[HSE06] O vacancy in a stack of monoclinic ZrO₂(010) sandwiched between TiN(001) electrodes, 2.0 Å from the outermost atomic plane of the electrode at interface 2, coordinated by 1 Ti and 2 Zr, 9.2×10¹³ cm⁻² (remark: one site in one model; includes a wider rearrangement of the stack; only its sign was checked against measurements): ΔΦB,n (> 0 when the effective work function increases) = 0.13 eV
[r²SCAN] O at N's lattice site in an m-HfO₂(010) stack between TiN(001) electrodes, electrode termination layer at interface 1, number of Ti neighbours = 5, sheet density 9.4×10¹³/cm² (remark: one site in one model; only its sign was checked against measurements): ΔΦB,n (> 0 when the effective work function increases) = -0.06 eV